r²SCAN with HSE06 band edges run on SrY2O4 [Fd-3m], V on Y's site, in the growth that favours it most finished: defect formation energy at the valence band maximum (q = +2) = -4.05 eV, defect formation energy at the valence band maximum (q = +1) = -1.83 eV, defect formation energy at the valence band maximum (q = 0) = 1.25 eV, defect formation energy at the valence band maximum (q = -1) = 5.37 eV
r²SCAN with HSE06 band edges run on magnesium oxide (MgO), Co in an interstitial position, in the growth that favours it most (remark: further charges may be stable) finished: defect formation energy at the valence band maximum (q = +3) = 1.04 eV
r²SCAN with HSE06 band edges run on zinc rhodium oxide (ZnRh2O4) [Fd-3m, No. 227], substitutional Al on the Zn site, in the growth that favours it most (remark: further charges may be stable) finished: defect formation energy at the valence band maximum (q = +1) = -0.20 eV
r²SCAN with HSE06 band edges run on low-temperature monoclinic bismuth phosphate, substitutional Sn on the Bi site, in the growth that favours it most finished: defect formation energy at the valence band maximum (q = +1) = -1.35 eV
r²SCAN with HSE06 band edges run on La3YO6 [R-3], V on Y's site, site 3a at 0 0 0, in the growth that favours it most finished: defect formation energy at the valence band maximum (q = +2) = -4.65 eV, defect formation energy at the valence band maximum (q = +1) = -2.31 eV, defect formation energy at the valence band maximum (q = 0) = 0.82 eV, defect formation energy at the valence band maximum (q = -1) = 4.96 eV
r²SCAN with HSE06 band edges run on tetragonal scheelite lutetium niobate, substitutional W on the Nb site, in the growth that favours it most (remark: further charges may be stable) finished: defect formation energy at the valence band maximum (q = +1) = -3.51 eV, defect formation energy at the valence band maximum (q = 0) = 0.57 eV
r²SCAN with HSE06 band edges run on HgCd2O3 [R-3m], interstitial Cd, in equilibrium with the phases into which the crystal would decompose (remark: further charges may be stable) finished: defect formation energy at the valence band maximum (q = +2) = 1.00 eV, defect formation energy at the valence band maximum (q = +1) = 2.24 eV
r²SCAN with HSE06 band edges run on alpha-silicon nitride [P31c, No. 159], substitutional Mn on the Si site, site 6c at 0.08 0.51 0, in the growth that favours it most (remark: further charges may be stable) finished: defect formation energy at the valence band maximum (q = +1) = 1.15 eV
r²SCAN with HSE06 band edges run on Lu5GaS9 [P-1, No. 2], substitutional Mn on the Ga site, in the growth that favours it most finished: defect formation energy at the valence band maximum (q = +2) = 0.49 eV, defect formation energy at the valence band maximum (q = +1) = 0.47 eV, defect formation energy at the valence band maximum (q = 0) = 0.95 eV
r²SCAN with HSE06 band edges run on rubidium lanthanum tungstate (RbLaW2O8) [C2/m, No. 12], substitutional vanadium on the W site, site 4i at 0.3 0 0.07, in the growth that favours it most finished: defect formation energy at the valence band maximum (q = +1) = 0.44 eV
r²SCAN with HSE06 band edges run on Ba2BiTaO6 [C2/m, No. 12], substitutional La on the Ba site, in the growth that favours it most (remark: The perfect crystal gains by a distortion that a defect or a carrier set off in another calculation, so it is probably unstable at 0 K, and these numbers are for the undistorted form) finished: defect formation energy at the valence band maximum (q = +1) = -0.61 eV, defect formation energy at the valence band maximum (q = -1) = 5.34 eV
r²SCAN with HSE06 band edges run on Ca2Ta2O7 [C2/m], W on Ta's site, in the growth that favours it most (remark: further charges may be stable) finished: defect formation energy at the valence band maximum (q = +1) = -3.49 eV, defect formation energy at the valence band maximum (q = 0) = 0.80 eV, defect formation energy at the valence band maximum (q = -1) = 6.08 eV, defect formation energy at the valence band maximum (q = -2) = 11.83 eV
r²SCAN with HSE06 band edges run on strontium nitride fluoride (Sr2NF) [Fd-3m, No. 227], substitutional S on the N site, in the growth that favours it most (remark: further charges may be stable) finished: defect formation energy at the valence band maximum (q = +1) = -0.60 eV
r²SCAN with HSE06 band edges run on In3GaO6 [R-3, No. 148], interstitial In, in the growth that favours it most (remark: further charges may be stable) finished: defect formation energy at the valence band maximum (q = +3) = -5.00 eV, defect formation energy at the valence band maximum (q = +2) = -2.22 eV, defect formation energy at the valence band maximum (q = +1) = 0.69 eV, defect formation energy at the valence band maximum (q = 0) = 3.66 eV
r²SCAN with HSE06 band edges run on SrCa3O4 [Pm-3m, No. 221], substitutional N on the O site, site 1b at 0.5 0.5 0.5, in the growth that favours it most finished: defect formation energy at the valence band maximum (q = +1) = 0.23 eV
r²SCAN with HSE06 band edges run on Mg4TiN4 [P-1, No. 2], interstitial N, in the growth that favours it most finished: defect formation energy at the valence band maximum (q = +2) = 0.77 eV
r²SCAN+rVV10 with HSE06 band edges run on 2H-tungsten disulfide, substitutional La on the W site, in the growth that favours it most finished: defect formation energy at the valence band maximum (q = -1) = 6.46 eV
r²SCAN with HSE06 band edges run on Mg2ZnN2 [I4/mmm, No. 139], substitutional Gd on the Zn site, in equilibrium with the phases into which the crystal would decompose finished: defect formation energy at the valence band maximum (q = +1) = 2.63 eV
r²SCAN with HSE06 band edges run on ZnGa3ON3 [P1, No. 1], substitutional Gd on the Zn site, site 1a at 0.66 0.84 0.75, in equilibrium with the phases into which the crystal would decompose (remark: further charges may be stable) finished: defect formation energy at the valence band maximum (q = +1) = 0.78 eV, defect formation energy at the valence band maximum (q = 0) = 3.36 eV
r²SCAN with HSE06 band edges run on LaV2O6(IO3) [Pbcm, No. 57], antisite La on the vanadium sublattice, site 4c at 0.47 0.25 0, in equilibrium with the phases into which the crystal would decompose finished: defect formation energy at the valence band maximum (q = +1) = 1.99 eV, defect formation energy at the valence band maximum (q = -1) = 6.80 eV, defect formation energy at the valence band maximum (q = -2) = 8.44 eV
r²SCAN with HSE06 band edges run on CsMgH3 [R-3m, No. 166], substitutional K on the Cs site, site 3a at 0 0 0, in equilibrium with the phases into which the crystal would decompose (remark: further charges may be stable) finished: defect formation energy at the valence band maximum (q = +2) = -1.30 eV
r²SCAN+rVV10 with HSE06 band edges run on Ba2OSe [Pmn21, No. 31], vacancy on the O sublattice, in the growth that favours it most (remark: further charges may be stable) finished: defect formation energy at the valence band maximum (q = +2) = -3.53 eV, defect formation energy at the valence band maximum (q = +1) = -2.22 eV, defect formation energy at the valence band maximum (q = 0) = 0.26 eV
r²SCAN with HSE06 band edges run on Hf3O3N2 [Cm], S on N's site, site 2a at 0.62 0 0.69, in the growth that favours it most finished: defect formation energy at the valence band maximum (q = +1) = -0.41 eV
r²SCAN with HSE06 band edges run on barium borophosphate (BaBPO5) [P3221, No. 154], substitutional Ge on the B site, in the growth that favours it most (remark: further charges may be stable) finished: defect formation energy at the valence band maximum (q = +1) = -1.80 eV